First-principles data

At the DFT-PBEsol level, Sc2CuSe (space group Cmcm) shows a near-Fermi-level density of states (DOS, window half-width ≈ 0.2 eV) of 0.641 states/eV per atom, a Voigt–Reuss–Hill shear modulus of 41.84 GPa, an E_VRH of 108.9 GPa, a Poisson's ratio (Hill) of 0.302, a speed of sound (longitudinal, polycrystalline) of 5.315 km s⁻¹ and a transverse acoustic velocity vT in polycrystalline form of 2.833 km s⁻¹. At the r2SCAN+rVV10 level, a neutral barium vacancy (V_Ba) (site 1 of 2) in rhombohedral Ba2RhNi (space group R3m) (28-site supercell, all Δμ = 0 relative to the elemental phases) (remark: doubtful: it includes the strain energy of another functional's geometry) shows a ΔEf of 2.81 eV. According to DFT-HSE06, the (100) surface of Pb4CdTe5 (space group C2/m) (3.9 Å film) has an average nearest-neighbour interatomic distance of 2.920 Å, a distance between the top and bottom atomic planes of the slab of 2.154 Å and a minimum interatomic distance of 2.893 Å. At the TM level, a neutral tantalum vacancy (V_Ta) (site 3 of 3) in tetragonal Ta3Mo (space group I4/mmm) (supercell of 32 atoms) shows a near-Fermi-level density of states (DOS, window half-width ≈ 0.4 eV) of 1.074 states/eV per atom. According to PET-OMat-S (machine-learned potential), silver incorporated on the ruthenium sublattice (Ag_Ru) in tetragonal Ta6VRu (space group I4/mmm) (1 out of 4) has a substitution energy E_sub of 2.59 eV. At the DFT-PBEsol level, a (010)-oriented surface of orthorhombic SrLaIr2Ge4 (space group Amm2) (11.0-Å-thick slab) shows a workfunction of 3.78 eV. According to DFT-PBEsol, a neutral rhodium vacancy (V_Rh) (next to 12 Rh) in cubic Rh7Al (space group Fm-3m) (in the aluminum-rich limit, using a cell of 32 atoms) (remark: doubtful) has a ΔEf of 2.17 eV. At the DFT-r2SCAN level, monoclinic Mg2Zn2Te3Se (space group Pm) shows a reciprocal of the direction-averaged inverse hole effective mass of 0.438 m₀ and an E_mix (ref. MgZnTe2 and MgZnSe2, both Pm) of 7.718 meV/atom.